DFT results

According to r2SCAN+D3(BJ), the (0001) rhombohedral GaP surface (space group R-3m) (slab thickness = 12.7 Å) has an E_surf of 1.83 J m⁻². When GaP (zinc-blende, F-43m) is measured, the surface energy is 1.9 J/m² ((110) face).